First-principles data

clean Ir(111) single-crystal surface, ordered monolayer of the carboxylic acid C7H5F9O2 (R-COOH → RCOO* + ½ H2, R = 1H,1H,2H,2H-perfluorohexyl), coverage 3.14 molecules nm⁻², 2 per surface cell / rev-vdW-DF2 (remark: this kind of calculation missed its lab check; such tilts were far too large) / tail tilt ⟨θ⟩ from the surface normal 45 °
Ia-3 phase of In2O3 with zirconium incorporated at 1.56% of its indium sites (4.8×10²⁰ dopants per cm³), charge-neutral periodic doping, site bonded to 6 oxygen atoms, cell fixed to the undoped r2SCAN lattice, dopant site symmetry 2, no spin-orbit interaction / r²SCAN (remark: the same calculation in HSE06 missed its lab check; another form is close in energy, and other methods may prefer it) / Burstein–Moss shift ΔEBM (undoped host, rigid bands, same electron concentration) 0.854 eV / optical effective mass for the same electron doping modeled by a rigid Fermi-level shift in the undoped host 0.329 m_e / unscreened plasma energy Ep for an equal density of conduction electrons in the frozen band structure of the undoped crystal 1.41 eV